First-principles data

formula & symmetry & system & functional & remark & result \\
\hline
4H-carborundum & - & vanadium interstitial, at the lowest point of the migration energy curve & PBEsol & the supercell may bias an open shell's anisotropy; not checked against measurements & lowest principal value of the defect elastic dipole, q = +2, Fermi energy at the valence-band maximum (expansion positive) 1.7 eV; middle eigenvalue of the elastic dipole tensor, charge state +2, E$_{F}$ at the valence band maximum (positive for lattice expansion) 19.2 eV; maximum principal elastic dipole, charge +2, E$_{F}$ − E$_{VBM}$ = 0 (positive for expansion) 19.2 eV \\
Si (elemental silicon) & - & $\mathrm{C_{Si}}$–$\mathrm{Cr_{i}}$, ground-state structure at each charge state q & DD-r2SCAN & - & minimum principal component of the elastic dipole tensor for q = 0 (positive = expansive) -12.6 eV; intermediate principal elastic dipole component, charge 0 (sign convention: positive = expansive) -10.2 eV; P$_{1}$ in the 0 charge state (elastic dipole principal values ordered P$_{1}$ ≥ P$_{2}$ ≥ P$_{3}$, positive for dilatation of the crystal) 8.0 eV \\
α-aluminum(III) oxide & - & $\mathrm{Sn_{Al}}$ center, ground-state structure at each charge state q & HSE06 & not checked against measurements & lowest principal value of the defect elastic dipole, q = +1, Fermi energy at the valence-band maximum (expansion positive) 12.4 eV; middle eigenvalue of the elastic dipole tensor, charge state +1, E$_{F}$ at the valence band maximum (positive for lattice expansion) 12.4 eV; maximum principal elastic dipole, charge +1, E$_{F}$ − E$_{VBM}$ = 0 (positive for expansion) 18.3 eV \\
ferroelectric orthorhombic hafnium(IV) oxide & - & $\mathrm{V_{Hf}}$ center, ground-state structure at each charge state q & DD-r2SCAN & a doubtful state; not checked against measurements & lowest principal value of the defect elastic dipole, q = -4, Fermi energy at the valence-band maximum (expansion positive) 8.2 eV; middle eigenvalue of the elastic dipole tensor, charge state -4, E$_{F}$ at the valence band maximum (positive for lattice expansion) 20.0 eV; maximum principal elastic dipole, charge -4, E$_{F}$ − E$_{VBM}$ = 0 (positive for expansion) 21.1 eV \\
InGaZnO$_{4}$ (indium gallium zinc oxide) & P2/m & $\mathrm{Cr_{Ga}}$ center, ordered-cation model, ground-state structure for each q & HSE06 & the supercell may bias an open shell's anisotropy; not checked against measurements & lowest principal value of the defect elastic dipole, q = +2, Fermi energy at the valence-band maximum (expansion positive) -1.6 eV; middle eigenvalue of the elastic dipole tensor, charge state +2, E$_{F}$ at the valence band maximum (positive for lattice expansion) 3.3 eV; maximum principal elastic dipole, charge +2, E$_{F}$ − E$_{VBM}$ = 0 (positive for expansion) 9.0 eV \\
AlN (aluminium nitride) & - & $\mathrm{C_{N}}$ center, ground-state structure at each charge state q & DD-r2SCAN & not checked against measurements & lowest principal value of the defect elastic dipole, q = -1, Fermi energy at the valence-band maximum (expansion positive) -0.6 eV; middle eigenvalue of the elastic dipole tensor, charge state -1, E$_{F}$ at the valence band maximum (positive for lattice expansion) 10.2 eV; maximum principal elastic dipole, charge -1, E$_{F}$ − E$_{VBM}$ = 0 (positive for expansion) 10.2 eV \\